Calculated properties

Task: estimate the r²SCAN+U result for F5Fe2K (#139).
Answer: heat of formation -2.4 eV per atom

Q: What does GGA-PBE give for BrEuI (#62)?
A: The heat of formation is -1.8 eV per atom.

Q: What does r²SCAN give for Na5NiO4 (Pmmn)?
A: The heat of formation is -1.4 eV per atom.

Task: estimate the r²SCAN result for CaBe2Ge2-type Ni2P2Th.
Answer: heat of formation -1.1 eV per atom

Q: What does r²SCAN+D4 give for CCl2OPt (#14)?
A: The heat of formation is -0.7 eV per atom.

Task: estimate the r²SCAN result for C2TaW (#194).
Answer: heat of formation -0.2 eV per atom

Task: estimate the r²SCAN result for KRhSn (#198).
Answer: heat of formation -0.1 eV per atom

Q: What does r²SCAN give for FeNaP (#129) (non-spin-polarized)?
A: The heat of formation is -0.4 eV per atom.

Task: estimate the r²SCAN result for Zr2Cu3Al (P63/mmc) (no spin).
Answer: heat of formation -0.3 eV per atom

Q: What does r²SCAN give for B2NaO6Ru (#4)?
A: The heat of formation is -2.0 eV per atom.

Task: estimate the r²SCAN result for LiMg2OsH5 (I4mm).
Answer: heat of formation -0.3 eV per atom

Q: What does r²SCAN give for AgF4Na2 (#14)?
A: The heat of formation is -2.3 eV per atom.

Task: estimate the r²SCAN result for Bi2MgO6Pt (#14).
Answer: heat of formation -1.4 eV per atom

Task: estimate the r²SCAN result for Co8H (#164).
Answer: heat of formation 0.0 eV per atom

Q: What does r²SCAN+rVV10 give for K2S4TaTl (#121)?
A: The heat of formation is -1.2 eV per atom.

Q: What does r²SCAN+rVV10 give for Ag2LiO4V (#82)?
A: The heat of formation is -1.7 eV per atom.

Q: What does r²SCAN give for GdIr4Mg (#216)?
A: The heat of formation is -0.6 eV per atom.

Q: What does r²SCAN+U give for Sr3FeMoO7 (I4mm)?
A: The heat of formation is -2.6 eV per atom.

Task: estimate the r²SCAN result for Ba3Bi2CrO3 (#187).
Answer: heat of formation -2.0 eV per atom

Task: estimate the HSEsol result for HfIBr2 (C2/m).
Answer: heat of formation -1.3 eV per atom

Task: estimate the r²SCAN result for NaS4TaW (#51).
Answer: heat of formation -1.2 eV per atom

Q: What does GGA-PBE give for Ni3Cu (I4/mmm)?
A: The heat of formation is 0.0 eV per atom.

Task: estimate the r²SCAN result for RbCeSe4 (P4/nbm).
Answer: heat of formation -1.4 eV per atom

Q: What does r²SCAN+rVV10 give for Rb2PdC2 (P-3m1)?
A: The heat of formation is 0.0 eV per atom.

Task: estimate the r²SCAN result for Ga6KSr2 (#191).
Answer: heat of formation -0.4 eV per atom

Q: What does r²SCAN give for HgRb2S4Si (#121)?
A: The heat of formation is -1.0 eV per atom.

Task: estimate the r²SCAN+U result for F6Mn5 (#162).
Answer: heat of formation -2.0 eV per atom

Q: What does GGA-PBE give for Rb2Hg3Se4 (Ibam)?
A: The heat of formation is -0.6 eV per atom.

Q: What does r²SCAN give for BiTaO4 (P21)?
A: The heat of formation is -2.3 eV per atom.

Task: estimate the r²SCAN+rVV10 result for F2OTe (#4).
Answer: heat of formation -1.9 eV per atom

Task: estimate the GGA-PBE result for DyMg7 (#225) (non-spin-polarized).
Answer: heat of formation 0.0 eV per atom

Q: What does r²SCAN give for BF4IMg (#15)?
A: The heat of formation is -2.8 eV per atom.